Calculated properties

We ran LDA (VWN) on YCo2B2 in I4/mmm and found that its DOS within ~0.2 eV of EF is 0.334 states/eV per atom.

When CaAgZnSi₂ in I-4m2 (ε_biax = -1.5% in the (001) plane) is calculated with HSE06, the DOS within ~0.2 eV of EF is 0.148 states/eV per atom, the strain energy is 4.018 meV/atom and the average of the two in-plane principal stresses (tension taken as positive) is -2.475 GPa.

We ran GAM on SrZrCu₂Zn₂ in P-3m1 (lattice parameters set to SrZrPt₂Zn₂ values) and found that its DOS within ~0.2 eV of EF is 0.685 states/eV per atom.

We ran rVV10 on Ca₂HgNP in P4/mmm and found that its DOS within ~0.2 eV of EF is 0.280 states/eV per atom.

When LaNiO4 in P-1 (-2% uniaxial strain along [001]) is calculated with PBEsol+SOC, the DOS within ~0.2 eV of EF is 0.519 states/eV per atom, the largest local spin magnetic moment μ_spin is 0.503 μB and the maximum on-site orbital magnetic moment (absolute value) is 0.070 μB.

When Pt₄Pd₃Si in I4/mmm is calculated with rev-vdW-DF2, the DOS within ~0.2 eV of EF is 1.016 states/eV per atom.

We ran PBEsol on Nb₂Pt in I4/mcm (at a pressure of 6 GPa) and found that its DOS within ~0.2 eV of EF is 0.945 states/eV per atom.

When Pd2PtAl3 in P4/mmm is calculated with WC, the DOS within ~0.2 eV of EF is 0.323 states/eV per atom.

When Ba₂PdCuP₂ in P-6m2 is calculated with LDA, the DOS within ~0.2 eV of EF is 0.326 states/eV per atom.

When Hf₃ZrCN₃ in P4/mmm is calculated with HISS, the DOS within ~0.2 eV of EF is 0.222 states/eV per atom.

We ran HSE06 on TiPdGe in P-6m2 and found that its DOS within ~0.2 eV of EF is 0.318 states/eV per atom and its mean Fermi speed is 4.296 10⁵ m/s.

We ran HSE12s on Hf2InN in R-3m and found that its DOS within ~0.2 eV of EF is 0.335 states/eV per atom and its mean Fermi speed is 5.364 10⁵ m/s.